Relaxed structures from a DFT study of these cases:
- a Si vacancy with added H near the interface of Si3N4 on Si(001)
- a Si vacancy near the interface of Si3N4 on Si(001)

They can include metastable forms and reference structures, such as a clean host or a free molecule. Learned potentials proposed many of the starting structures, and made any amorphous part.

A periodic cell (H19N72Si162, charge +3), relaxed in r2SCAN:
253
Lattice="11.5491 0 0 0 11.5491 0 0.5542 0.4135 28.1478" pbc="T T T"
N 6.881 3.528 0.024
Si 6.573 8.953 0.034
N 11.431 5.011 0.116
N 6.576 10.644 0.125
H 0.097 5.993 0.25
N 4.056 3.914 0.455
N 4.171 0.219 0.571
Si 9.735 0.431 0.801
Si 9.733 8.457 0.95
Si 9.941 4.539 0.971
Si 2.501 3.437 1.134
Si 5.658 3.787 1.206
Si 2.566 11.514 1.231
Si 2.833 7.712 1.329
Si 5.661 11.409 1.409
Si 5.233 7.823 1.544
Si 9.98 2.342 2.243
Si 2.15 5.649 2.354
Si 9.784 6.375 2.392
Si 5.904 5.792 2.509
Si 9.653 10.159 2.516
Si 6.016 1.906 2.583
Si 2.179 9.615 2.59
Si 2.29 1.794 2.719
Si 5.738 9.656 2.938
Si 8.055 2.131 3.745
Si 0.207 6.012 3.695
Si 0.227 2.113 3.798
Si 7.893 6.018 3.778
Si 0.116 9.847 3.785
Si 3.991 5.737 3.893
Si 7.839 9.818 3.98
Si 4.173 1.902 4.061
Si 3.857 9.713 4.23
Si 7.956 4.049 5.136
Si 0.211 4.076 5.128
Si 0.19 0.191 5.216
Si 0.195 7.875 5.164
Si 7.925 0.24 5.254
Si 4.076 3.894 5.317
Si 3.991 7.657 5.329
Si 7.887 7.84 5.272
Si 4.034 0.088 5.512
Si 9.864 4.016 6.527
Si 9.839 0.142 6.628
Si 2.096 3.99 6.576
Si 6.051 3.989 6.575
Si 2.053 7.802 6.622
Si 5.961 7.786 6.623
Si 9.847 7.786 6.583
Si 6.041 0.146 6.704
Si 2.039 0.168 6.705
Si 9.854 2.122 7.939
Si 2.076 2.115 8.006
Si 6.009 2.106 7.999
Si 2.102 5.881 7.98
Si 5.997 5.871 7.992
Si 9.864 5.868 7.991
Si 2.111 9.723 7.98
Si 6.012 9.708 7.986
Si 9.865 9.711 7.955
Si 4.044 2.108 9.315
Si 7.946 2.116 9.325
Si 4.042 5.883 9.322
Si 7.92 5.856 9.346
Si 4.055 9.711 9.31
Si 7.941 9.653 9.322
Si 11.726 2.125 9.373
Si 0.233 5.855 9.391
Si 0.214 9.694 9.366
Si 7.997 11.662 10.534
Si 0.236 11.693 10.618
Si 4.07 11.674 10.588
Si 4.032 3.995 10.738
Si 7.916 7.74 10.735
Si 4.044 7.783 10.704
Si 0.275 3.983 10.839
Si 7.886 3.984 10.791
Si 0.229 7.766 10.759
Si 6.067 11.65 11.815
Si 9.862 11.645 11.946
Si 2.156 11.714 11.959
Si 9.846 4.051 12.109
Si 5.954 7.702 12.079
Si 9.837 7.743 12.105
Si 2.162 7.755 12.143
Si 5.899 3.952 12.158
Si 2.234 3.924 12.266
Si 9.935 2.033 13.25
Si 6.044 9.76 13.17
Si 5.971 1.885 13.313
Si 9.85 9.735 13.32
Si 2.112 9.81 13.291
Si 2.394 1.891 13.569
Si 5.866 5.848 13.621
Si 9.815 5.903 13.611
Si 2.162 5.872 13.656
Si 4.133 10.224 14.396
Si 7.965 2.01 14.481
Si 0.29 1.974 14.608
Si 7.896 9.719 14.615
Si 11.743 9.768 14.698
Si 4.404 1.061 14.949
Si 7.81 5.867 14.94
Si 11.768 5.913 15.011
Si 4.001 6.076 15.2
Si 7.947 11.706 15.845
Si 4.053 8.432 15.886
Si 7.852 3.744 16.037
Si 11.579 11.702 16.025
Si 11.717 3.766 16.082
Si 7.757 7.922 16.145
Si 11.807 7.991 16.244
H 3.088 0.675 16.734
H 9.601 9.829 17.14
Si 6.053 0.38 17.16
Si 9.664 0.685 17.329
Si 9.777 3.152 17.285
Si 9.716 8.342 17.325
Si 5.824 8.685 17.341
Si 3.948 4.351 17.412
Si 2.31 8.767 17.369
Si 1.839 0.302 17.465
Si 6.156 3.299 17.631
Si 1.723 3.322 17.794
N 5.768 10.38 17.88
N 2.091 10.313 18.271
N 6.249 1.624 18.38
N 1.496 1.677 18.535
N 2.733 7.481 18.491
N 5.57 7.65 18.73
H 5.431 10.427 18.839
N 9.795 4.021 18.864
N 6.685 4.391 18.926
N 1.264 4.578 18.948
H 11.55 7.228 18.888
H 6.426 7.297 19.148
N 4.008 5.121 19.216
Si 4.149 6.953 19.353
Si 1.325 7.385 19.51
N 11.112 9.925 19.453
Si 9.894 11.182 19.455
Si 9.798 8.746 19.634
Si 8.234 4.1 19.671
Si 11.283 4.28 19.783
Si 1.219 10.194 19.808
Si 0.715 1.396 20.115
Si 5.404 4.317 20.137
Si 6.413 1.702 20.17
Si 2.398 4.934 20.245
N 8.736 10.098 20.157
N 10.615 0.892 20.301
H 9.987 1.657 20.529
N 1.64 8.769 20.526
N 7.816 2.638 20.589
N 5.097 2.729 20.642
N 0.487 2.971 20.681
N 1.72 6.378 20.786
N 1.557 11.566 20.837
H 3.972 10.261 20.874
N 9.268 7.774 20.989
H 6.124 8.719 21.012
N 8.382 5.064 21.095
N 4.128 7.157 21.119
N 10.934 5.105 21.285
N 5.973 0.575 21.451
H 6.521 5.812 21.543
Si 2.562 7.756 21.511
N 5.754 5.152 21.583
Si 8.336 9.234 21.618
N 3.104 4.403 21.738
Si 9.578 6.177 21.693
N 6.606 9.23 21.749
N 3.979 10.414 21.883
Si 8.293 3.596 21.991
Si 4.886 1.814 22.119
Si 11.236 3.53 22.069
Si 4.277 5.725 22.189
Si 2.646 11.497 22.236
N 3.172 1.603 22.327
Si 5.695 10.594 22.286
N 9.779 2.791 22.376
H 11.593 8.806 22.512
Si 2.505 3.13 22.8
H 11.033 11.576 22.8
N 11.313 7.986 23.04
N 2.428 8.088 23.1
N 0.827 3.073 23.218
N 8.962 9.545 23.243
N 9.293 6.431 23.423
N 7.983 3.819 23.703
N 8.229 0.951 23.846
N 5.449 2.04 23.781
Si 9.826 8.093 23.833
N 2.109 10.853 23.809
N 10.9 11.529 23.81
Si 9.102 2.425 23.901
N 4.231 5.955 23.889
Si 1.114 7.441 23.92
N 6.054 10.842 23.99
N 1.37 5.796 24.073
H 4.456 7.936 24.224
Si 9.237 11.088 24.175
N 3.103 3.546 24.329
Si 2.684 9.259 24.31
Si 6.597 0.895 24.431
H 0.607 5.284 24.505
Si 8.391 5.339 24.475
Si 2.835 5.21 24.733
N 4.316 8.832 24.681
Si 11.99 2.752 24.84
Si 0.805 11.545 24.774
N 7.046 6.316 24.878
Si 4.475 2.801 25.039
Si 5.502 5.649 25.006
N 10.28 2.524 25.065
N 1.421 8.439 25.314
Si 5.57 9.781 25.276
N 1.301 1.493 25.528
N 10.113 8.401 25.555
N 5.248 4.141 25.768
N 11.951 4.09 25.908
N 8.823 10.845 25.854
N 9.118 4.9 26.005
N 11.902 10.714 26.148
N 6.593 1.019 26.181
Si 10.308 3.737 26.242
N 3.938 1.738 26.296
N 6.996 8.847 26.282
Si 11.679 9.034 26.253
Si 8.834 9.231 26.348
Si 6.772 7.082 26.44
N 2.826 5.326 26.475
N 4.767 10.586 26.518
N 5.197 6.517 26.564
Si 2.321 1.714 26.928
Si 5.051 0.643 26.987
H 4.049 10.045 26.983
Si 8.018 11.942 27.022
Si 4.457 5.052 27.058
Si 1.433 4.569 27.158
H 10.23 3.269 27.631
Si 8.59 5.093 27.672
N 7.79 6.588 27.692
Si 12.021 11.059 27.825
N 9.058 1.314 27.917
N 2.072 3.173 27.936
H 2.999 8.301 28.048
N 11.627 9.233 28.026
N 2.052 11.883 27.996
H 7.768 2.974 28.101
H 8.389 7.316 28.072
N 8.859 9.005 28.062

A periodic cell (H19N72Si162, charge +3), relaxed in r2SCAN:
253
Lattice="11.5491 0 0 0 11.5491 0 0.5542 0.4135 28.1478" pbc="T T T"
N 6.873 3.531 0.031
Si 6.573 8.955 0.041
N 11.422 5.021 0.103
N 6.578 10.645 0.134
H 0.092 6.001 0.241
N 4.048 3.931 0.462
N 4.168 0.222 0.576
Si 9.733 0.451 0.793
Si 9.937 4.549 0.973
Si 9.731 8.465 0.958
Si 2.492 3.454 1.139
Si 5.649 3.797 1.211
Si 2.56 11.523 1.237
Si 2.819 7.727 1.322
Si 5.657 11.416 1.413
Si 5.216 7.837 1.541
Si 9.974 2.361 2.23
Si 2.134 5.665 2.341
Si 9.776 6.388 2.376
Si 5.889 5.809 2.503
Si 9.639 10.188 2.493
Si 6 1.919 2.582
Si 2.165 9.632 2.583
Si 2.277 1.808 2.713
Si 5.719 9.672 2.936
Si 8.043 2.157 3.732
Si 0.189 6.043 3.689
Si 0.211 2.141 3.791
Si 7.882 6.045 3.763
Si 0.097 9.88 3.769
Si 3.973 5.765 3.884
Si 7.826 9.852 3.955
Si 4.155 1.927 4.059
Si 3.839 9.738 4.224
Si 0.185 4.108 5.114
Si 7.932 4.08 5.118
Si 0.164 7.913 5.143
Si 0.167 0.218 5.202
Si 7.898 0.269 5.235
Si 7.858 7.877 5.24
Si 4.05 3.925 5.302
Si 3.959 7.689 5.316
Si 4.008 0.118 5.502
Si 9.833 4.059 6.52
Si 9.808 7.845 6.55
Si 9.811 0.175 6.611
Si 2.067 4.029 6.56
Si 6.026 4.029 6.558
Si 2.018 7.843 6.602
Si 5.938 7.833 6.594
Si 2.012 0.198 6.692
Si 6.017 0.18 6.69
Si 9.812 2.153 7.923
Si 5.978 2.147 7.975
Si 2.037 2.152 7.98
Si 2.055 5.928 7.956
Si 5.966 5.925 7.959
Si 9.81 5.936 7.957
Si 5.978 9.745 7.97
Si 2.067 9.757 7.967
Si 9.81 9.757 7.951
Si 4.007 2.157 9.28
Si 7.902 2.154 9.321
Si 7.877 5.949 9.323
Si 11.724 5.935 9.346
Si 4.007 5.968 9.277
Si 4.019 9.746 9.287
Si 7.885 9.705 9.336
Si 11.716 9.713 9.347
Si 11.692 2.154 9.353
Si 4.014 0.171 10.541
Si 7.925 0.168 10.568
Si 11.691 0.163 10.594
Si 3.989 4.075 10.657
Si 7.873 4.055 10.737
Si 4.012 7.841 10.709
Si 11.712 4.05 10.759
Si 7.865 7.807 10.764
Si 11.735 7.807 10.77
Si 2.107 11.693 11.897
Si 5.948 11.705 11.852
Si 9.799 11.66 11.971
Si 2.147 4.127 12.12
Si 5.864 4.136 12.061
Si 9.794 4.079 12.112
Si 2.132 7.824 12.149
Si 5.899 7.817 12.125
Si 9.796 7.775 12.118
Si 6.046 2.09 13.101
Si 1.973 2.073 13.157
Si 9.804 2.055 13.255
Si 2.072 9.857 13.342
Si 5.979 9.866 13.284
Si 9.796 9.751 13.354
Si 5.855 5.927 13.633
Si 9.797 5.921 13.612
Si 2.15 5.947 13.674
Si 7.828 2.01 14.539
Si 11.741 2.016 14.61
Si 4.047 10.148 14.561
Si 7.867 9.74 14.675
Si 11.702 9.787 14.714
Si 7.807 5.854 14.94
Si 11.751 5.936 15.01
Si 4.017 6.029 15.241
H 4.137 1.694 15.441
Si 7.858 11.712 15.925
Si 4.12 8.345 15.976
Si 11.631 11.723 16.029
Si 7.833 3.746 16.074
Si 11.72 3.797 16.095
Si 4.026 0.382 16.167
Si 7.773 7.878 16.153
Si 11.825 7.998 16.252
H 9.597 9.809 17.133
Si 9.68 0.686 17.298
Si 9.782 3.151 17.285
Si 9.734 8.324 17.321
Si 1.975 0.271 17.414
Si 3.976 4.287 17.446
Si 2.341 8.718 17.389
Si 6.055 11.718 17.41
Si 5.916 8.57 17.46
Si 6.196 3.21 17.701
Si 1.75 3.304 17.785
N 6.096 10.155 18.197
N 2.107 10.276 18.256
N 1.589 1.648 18.506
N 6.332 1.552 18.476
N 2.755 7.433 18.512
N 5.634 7.386 18.703
N 9.798 3.999 18.873
N 1.272 4.554 18.941
H 6.419 6.774 18.907
H 11.569 7.192 18.878
H 6.828 10.119 18.919
N 6.692 4.348 18.965
N 4.006 5.047 19.241
Si 4.163 6.87 19.369
N 11.127 9.906 19.441
Si 9.92 11.168 19.427
Si 1.336 7.344 19.518
Si 9.816 8.727 19.628
Si 8.248 4.073 19.705
Si 11.294 4.255 19.78
Si 1.239 10.168 19.795
Si 0.767 1.372 20.087
N 8.742 10.087 20.135
Si 6.452 1.672 20.241
Si 5.408 4.271 20.179
N 10.656 0.883 20.254
Si 2.394 4.887 20.266
H 10.033 1.652 20.479
N 1.641 8.738 20.52
N 7.841 2.626 20.638
N 5.119 2.691 20.687
N 0.516 2.945 20.67
N 1.728 6.343 20.798
N 1.588 11.54 20.82
H 4.035 10.302 20.851
N 9.297 7.766 20.989
H 6.149 8.69 21.012
N 8.4 5.056 21.113
N 4.13 7.125 21.124
N 10.951 5.077 21.283
N 6.01 0.553 21.509
H 6.521 5.805 21.544
Si 2.569 7.734 21.514
N 5.765 5.133 21.603
Si 8.357 9.219 21.62
Si 9.603 6.165 21.703
N 6.629 9.208 21.745
N 3.116 4.375 21.755
N 4.001 10.395 21.869
Si 8.319 3.593 22.021
Si 11.26 3.501 22.067
Si 4.901 1.782 22.159
Si 4.284 5.705 22.203
Si 2.667 11.469 22.234
N 3.185 1.575 22.346
Si 5.712 10.563 22.303
N 9.802 2.78 22.396
H 11.604 8.798 22.523
Si 2.523 3.103 22.819
H 11.043 11.567 22.803
N 11.322 7.973 23.041
N 2.435 8.077 23.101
N 0.844 3.049 23.219
N 8.981 9.539 23.24
N 9.309 6.421 23.431
N 8.003 3.809 23.723
N 5.459 2.028 23.809
Si 9.838 8.085 23.841
N 2.119 10.835 23.805
N 10.912 11.523 23.814
N 8.239 0.941 23.858
Si 9.119 2.41 23.919
N 4.239 5.946 23.898
Si 1.122 7.427 23.923
N 6.068 10.818 24.006
N 1.38 5.782 24.066
H 4.461 7.922 24.237
Si 9.249 11.081 24.183
N 3.116 3.535 24.343
Si 2.689 9.243 24.316
Si 6.606 0.876 24.445
H 0.617 5.27 24.501
Si 8.406 5.331 24.491
Si 2.842 5.201 24.739
N 4.322 8.822 24.686
Si 12 2.742 24.844
Si 0.821 11.538 24.774
N 7.057 6.307 24.887
Si 5.512 5.644 25.015
N 10.294 2.51 25.083
Si 4.487 2.795 25.061
N 1.425 8.426 25.317
Si 5.574 9.767 25.293
N 1.316 1.486 25.529
N 10.118 8.397 25.56
N 5.254 4.141 25.783
N 11.962 4.09 25.898
N 8.832 10.839 25.861
N 9.13 4.891 26.019
N 11.918 10.708 26.147
N 6.594 1.006 26.189
N 3.942 1.735 26.311
Si 10.323 3.73 26.254
N 6.998 8.843 26.288
Si 11.686 9.03 26.26
Si 6.779 7.079 26.447
Si 8.838 9.226 26.356
N 2.828 5.332 26.476
N 4.764 10.577 26.527
N 5.201 6.521 26.565
Si 2.324 1.717 26.937
Si 5.051 0.634 26.997
H 4.045 10.039 26.994
Si 8.02 11.939 27.03
Si 4.456 5.061 27.065
Si 1.432 4.575 27.156
H 10.275 3.27 27.644
Si 8.591 5.088 27.683
N 7.795 6.585 27.699
Si 12.021 11.067 27.824
N 9.054 1.329 27.907
N 2.07 3.18 27.937
H 2.989 8.325 28.041
N 11.624 9.24 28.03
N 2.051 11.887 28
H 7.76 2.975 28.112
H 8.393 7.314 28.079
N 8.857 9.002 28.067

A periodic cell (H19N72Si162, charge +2, net moment 1 μB), relaxed in r2SCAN:
253
Lattice="11.5491 0 0 0 11.5491 0 0.5542 0.4135 28.1478" pbc="T T T"
N 6.864 3.53 0.018
N 11.405 5.035 0.089
Si 6.573 8.956 0.057
N 6.56 10.644 0.121
H 0.107 5.999 0.275
N 4.045 3.935 0.456
N 4.162 0.227 0.572
Si 9.721 0.456 0.803
Si 9.931 4.555 0.982
Si 9.73 8.464 0.972
Si 2.488 3.461 1.145
Si 5.647 3.794 1.209
Si 2.555 11.518 1.239
Si 2.823 7.719 1.319
Si 5.651 11.415 1.415
Si 5.218 7.827 1.545
Si 9.977 2.362 2.22
Si 2.135 5.655 2.334
Si 9.778 6.385 2.375
Si 5.893 5.798 2.502
Si 9.64 10.196 2.488
Si 6.002 1.912 2.575
Si 2.171 9.627 2.572
Si 2.276 1.8 2.703
Si 5.726 9.669 2.93
Si 8.047 2.143 3.722
Si 0.196 6.034 3.688
Si 0.21 2.128 3.785
Si 7.881 6.029 3.762
Si 0.107 9.861 3.769
Si 3.975 5.75 3.878
Si 7.836 9.824 3.957
Si 4.156 1.91 4.052
Si 3.847 9.711 4.218
Si 0.196 4.089 5.099
Si 7.939 4.059 5.109
Si 0.18 7.892 5.135
Si 0.175 0.202 5.191
Si 7.905 0.249 5.224
Si 7.864 7.852 5.24
Si 4.057 3.906 5.292
Si 3.96 7.67 5.31
Si 4.015 0.099 5.489
Si 6.03 4.003 6.549
Si 9.843 4.033 6.499
Si 9.826 7.797 6.546
Si 9.821 0.152 6.599
Si 2.074 4.002 6.551
Si 2.032 7.806 6.605
Si 5.941 7.796 6.593
Si 2.022 0.173 6.684
Si 6.023 0.156 6.68
Si 9.828 2.137 7.903
Si 9.826 9.713 7.916
Si 2.051 2.127 7.975
Si 5.988 2.121 7.969
Si 2.068 5.891 7.955
Si 5.978 5.889 7.958
Si 9.834 5.889 7.954
Si 2.078 9.727 7.956
Si 5.985 9.715 7.956
Si 4.019 2.12 9.283
Si 7.925 2.132 9.297
Si 11.7 2.131 9.338
Si 4.018 5.902 9.284
Si 7.895 5.881 9.316
Si 4.029 9.723 9.281
Si 7.911 9.67 9.299
Si 11.723 9.687 9.324
Si 0.197 5.865 9.357
Si 7.959 11.681 10.511
Si 4.03 11.686 10.555
Si 11.707 11.681 10.561
Si 4.006 4.019 10.693
Si 4.021 7.794 10.68
Si 7.893 7.759 10.717
Si 11.742 7.767 10.737
Si 0.222 4.001 10.794
Si 7.87 4.012 10.754
Si 6.026 11.674 11.791
Si 9.816 11.646 11.931
Si 2.081 11.685 11.872
Si 5.878 4.006 12.104
Si 9.816 4.047 12.091
Si 5.93 7.737 12.061
Si 9.811 7.742 12.092
Si 2.136 7.766 12.114
Si 2.185 3.984 12.19
Si 9.852 2.031 13.244
Si 6.01 9.794 13.164
Si 5.911 1.949 13.255
Si 9.828 9.734 13.311
Si 2.083 9.814 13.265
Si 2.221 1.928 13.389
Si 2.154 5.897 13.645
Si 5.862 5.876 13.598
Si 9.811 5.893 13.597
Si 4.093 10.279 14.378
Si 7.878 2.025 14.479
Si 4.14 1.18 14.624
Si 11.763 1.984 14.588
Si 7.873 9.675 14.601
Si 11.73 9.765 14.682
Si 7.811 5.838 14.916
Si 11.762 5.919 15.004
Si 4.018 6.131 15.175
Si 7.963 11.685 15.787
Si 4.1 8.517 15.923
Si 11.616 11.701 16.007
Si 7.845 3.73 16.055
Si 11.72 3.77 16.08
Si 7.796 7.867 16.133
Si 11.828 7.997 16.241
H 3.143 0.701 16.764
H 9.591 9.822 17.133
Si 9.689 0.679 17.315
Si 9.782 3.152 17.286
Si 9.739 8.338 17.323
Si 3.957 4.316 17.433
Si 5.917 8.584 17.382
Si 2.33 8.771 17.378
Si 1.875 0.312 17.469
Si 6.46 11.729 17.495
Si 6.182 3.248 17.667
Si 1.724 3.319 17.794
N 6.089 10.205 18.129
N 2.101 10.32 18.277
N 6.373 1.56 18.487
N 1.499 1.676 18.541
N 2.755 7.473 18.491
N 5.609 7.488 18.698
N 9.791 4.008 18.875
N 1.261 4.575 18.948
H 11.569 7.221 18.881
N 6.688 4.352 18.955
H 6.439 7.034 19.065
H 6.047 10.135 19.145
N 4.003 5.08 19.236
Si 4.154 6.909 19.355
Si 1.342 7.378 19.507
N 11.117 9.925 19.455
Si 9.904 11.181 19.461
Si 9.799 8.746 19.635
Si 8.242 4.089 19.703
Si 11.283 4.276 19.788
Si 1.227 10.194 19.81
Si 0.722 1.397 20.121
Si 5.397 4.288 20.162
N 8.739 10.106 20.164
N 10.617 0.9 20.296
Si 6.453 1.696 20.269
Si 2.393 4.914 20.258
N 1.649 8.764 20.518
H 9.992 1.657 20.555
N 7.837 2.644 20.648
N 5.106 2.702 20.67
N 0.492 2.973 20.687
N 1.738 6.373 20.785
N 1.558 11.564 20.843
H 4.002 10.322 20.862
N 9.267 7.776 20.988
N 8.389 5.073 21.112
N 4.141 7.153 21.119
H 6.061 8.56 21.204
N 10.942 5.109 21.286
N 5.995 0.563 21.508
Si 2.573 7.759 21.513
N 5.754 5.138 21.593
H 6.537 5.779 21.554
Si 8.335 9.228 21.625
N 3.108 4.394 21.746
Si 9.59 6.186 21.708
N 6.602 9.232 21.743
N 3.982 10.417 21.879
Si 8.312 3.616 22.03
Si 11.249 3.537 22.081
Si 4.884 1.8 22.16
Si 4.28 5.719 22.201
Si 2.645 11.491 22.25
N 3.171 1.597 22.343
Si 5.691 10.579 22.32
N 9.793 2.807 22.401
H 11.594 8.822 22.535
Si 2.512 3.126 22.819
H 11.033 11.573 22.805
N 11.312 7.986 23.037
N 2.428 8.094 23.099
N 0.836 3.071 23.223
N 8.967 9.549 23.24
N 9.3 6.434 23.434
N 7.989 3.823 23.727
N 5.45 2.043 23.802
Si 9.829 8.1 23.847
N 2.107 10.85 23.812
N 10.901 11.53 23.815
N 8.23 0.955 23.854
Si 9.11 2.424 23.925
N 4.236 5.96 23.893
Si 1.114 7.442 23.922
N 6.054 10.838 24.012
N 1.375 5.798 24.064
H 4.452 7.926 24.244
Si 9.237 11.092 24.188
N 3.112 3.553 24.338
Si 2.683 9.257 24.323
Si 6.598 0.893 24.452
H 0.62 5.288 24.521
Si 8.401 5.343 24.501
Si 2.838 5.217 24.742
N 4.319 8.835 24.675
Si 11.996 2.756 24.848
Si 0.806 11.551 24.784
N 7.051 6.319 24.884
Si 5.507 5.655 25.018
N 10.29 2.523 25.08
Si 4.477 2.807 25.064
N 1.416 8.441 25.314
Si 5.571 9.775 25.302
N 1.31 1.498 25.527
N 10.111 8.411 25.559
N 5.247 4.152 25.778
N 11.96 4.105 25.893
N 8.815 10.847 25.857
N 9.128 4.897 26.02
N 6.585 1.023 26.189
N 11.902 10.719 26.151
N 3.934 1.744 26.305
Si 10.322 3.739 26.26
N 6.99 8.85 26.281
Si 11.679 9.042 26.269
Si 6.774 7.089 26.45
Si 8.829 9.235 26.362
N 2.823 5.344 26.475
N 4.745 10.591 26.516
N 5.195 6.531 26.56
Si 2.317 1.724 26.944
Si 8.01 0.398 27.038
Si 5.042 0.644 27.002
H 4.056 10.044 27.016
Si 4.451 5.07 27.069
Si 1.425 4.586 27.161
H 10.289 3.258 27.638
Si 8.588 5.088 27.692
N 7.795 6.589 27.69
Si 12.009 11.079 27.833
N 9.048 1.335 27.901
N 2.065 3.189 27.932
H 2.999 8.316 28.035
N 11.619 9.245 28.03
N 2.047 11.889 27.992
H 7.765 2.978 28.115
H 8.386 7.317 28.082
N 8.853 9.006 28.067
